transition-state theory on CCSD(T)//PBE0-D3(BJ) run on gas-phase reaction P(OtBu)3 → P(OH)(OtBu)2 + Me2C=CH2 (remark: not checked against measurements) finished: lg(k∞/s⁻¹) at T = 200 °C = -10.4, lg(k∞/s⁻¹) at T = 300 °C = -6.1, lg(k∞/s⁻¹) at T = 400 °C = -3.1
transition-state theory on r2SCAN-D4//PBE0-D3(BJ) run on gas-phase reaction V(NEtMe)4 → VH(NEtMe)3 + MeN=CHMe (remark: not checked against measurements) finished: lg(k∞/s⁻¹) at T = 200 °C = -9.1, lg(k∞/s⁻¹) at T = 300 °C = -5.3, lg(k∞/s⁻¹) at T = 400 °C = -2.5
transition-state theory on CCSD(T)//PBE0-D3(BJ) run on gas-phase reaction SeH(hmds) → Se + SiMe3(NHSiMe3), hmds: bis(trimethylsilyl)amido (remark: not checked against measurements; the products need a change of spin) finished: lg(k∞/s⁻¹) at T = 200 °C = -2.3, lg(k∞/s⁻¹) at T = 300 °C = 0.4, lg(k∞/s⁻¹) at T = 400 °C = 2.2
transition-state theory on CCSD(T)//PBE0-D3(BJ) run on gas-phase reaction BH2(NEt2) → BH2(NHEt) + C2H4 (remark: not checked against measurements) finished: lg(k∞/s⁻¹) at T = 200 °C = -26.6, lg(k∞/s⁻¹) at T = 300 °C = -19.4, lg(k∞/s⁻¹) at T = 400 °C = -14.3
transition-state theory on r2SCAN-D4//PBE0-D3(BJ) run on the gas-phase reaction PH2I → PH + HI (remark: not checked against measurements; the products need a change of spin) finished: lg(k∞/s⁻¹) at T = 200 °C = -13.3, lg(k∞/s⁻¹) at T = 300 °C = -8.3, lg(k∞/s⁻¹) at T = 400 °C = -4.7
transition-state theory on r2SCAN-D4//PBE0-D3(BJ) run on gas-phase reaction PbH4 → PbH2 + H2 (remark: not checked against measurements) finished: lg(k∞/s⁻¹) at T = 200 °C = -2.5, lg(k∞/s⁻¹) at T = 300 °C = 0.5, lg(k∞/s⁻¹) at T = 400 °C = 2.6
transition-state theory on PBE0-D3(BJ) run on gas-phase reaction SiH3(OCH2CF3) → SiH2 + CF3CH2OH (remark: not checked against measurements; the saddle lies below the separated products) finished: lg(k∞/s⁻¹) at T = 200 °C = -21.0, lg(k∞/s⁻¹) at T = 300 °C = -14.9, lg(k∞/s⁻¹) at T = 400 °C = -10.7
transition-state theory on CCSD(T)//ωB97M-V run on gas-phase reaction GaH2(NEt2) → GaH2(NHEt) + C2H4 (remark: not checked against measurements) finished: lg(k∞/s⁻¹) at T = 200 °C = -19.6, lg(k∞/s⁻¹) at T = 300 °C = -13.8, lg(k∞/s⁻¹) at T = 400 °C = -9.6
transition-state theory on r2SCAN-D4//PBE0-D3(BJ) run on gas-phase reaction ZnMe(OEt) → ZnMe(OH) + C2H4 (remark: not checked against measurements) finished: lg(k∞/s⁻¹) at T = 200 °C = -13.3, lg(k∞/s⁻¹) at T = 300 °C = -8.6, lg(k∞/s⁻¹) at T = 400 °C = -5.3
transition-state theory on PBE0-D3(BJ) run on gas-phase reaction La(NEtMe)3 → LaH(NEtMe)2 + MeN=CHMe (remark: not checked against measurements; the saddle lies below the separated products) finished: lg(k∞/s⁻¹) at T = 200 °C = 0.3, lg(k∞/s⁻¹) at T = 300 °C = 3.8, lg(k∞/s⁻¹) at T = 400 °C = 5.5
transition-state theory on CCSD(T)//PBE0-D3(BJ) run on gas-phase reaction NbH(NMe2)4 → Nb(NMe2)3 + HNMe2 (remark: not checked against measurements; the saddle lies below the separated products; the products need a change of spin) finished: lg(k∞/s⁻¹) at T = 200 °C = -3.9, lg(k∞/s⁻¹) at T = 300 °C = -0.9, lg(k∞/s⁻¹) at T = 400 °C = 1.1
transition-state theory on ωB97M(2)//PBE0-D3(BJ) run on gas-phase reaction GaMe2(NHiPr) → GaHMe2 + HN=CMe2 (remark: not checked against measurements) finished: lg(k∞/s⁻¹) at T = 200 °C = -3.0, lg(k∞/s⁻¹) at T = 300 °C = -0.2, lg(k∞/s⁻¹) at T = 400 °C = 1.9
transition-state theory on PBE0-D3(BJ) run on gas-phase reaction Pb(OEt)4 → PbH(OEt)3 + MeCHO (remark: not checked against measurements) finished: lg(k∞/s⁻¹) at T = 200 °C = -5.9, lg(k∞/s⁻¹) at T = 300 °C = -2.6, lg(k∞/s⁻¹) at T = 400 °C = -0.2
transition-state theory on r2SCAN-D4//PBE0-D3(BJ) run on gas-phase reaction TeHF → Te + HF (remark: not checked against measurements; the products need a change of spin) finished: lg(k∞/s⁻¹) at T = 200 °C = -5.5, lg(k∞/s⁻¹) at T = 300 °C = -2.2, lg(k∞/s⁻¹) at T = 400 °C = 0.1
transition-state theory on r2SCAN-D4//PBE0-D3(BJ) run on the gas-phase reaction GaMe2(StBu) → GaMe2(SH) + Me2C=CH2 (remark: not checked against measurements) finished: lg(k∞/s⁻¹) at T = 200 °C = -7.9, lg(k∞/s⁻¹) at T = 300 °C = -4.0, lg(k∞/s⁻¹) at T = 400 °C = -1.2
transition-state theory on ωB97M-V//PBE0-D3(BJ) run on gas-phase reaction Si(NMe2)3(OEt) → SiH(NMe2)3 + MeCHO (remark: not checked against measurements) finished: lg(k∞/s⁻¹) at T = 200 °C = -20.5, lg(k∞/s⁻¹) at T = 300 °C = -14.6, lg(k∞/s⁻¹) at T = 400 °C = -10.5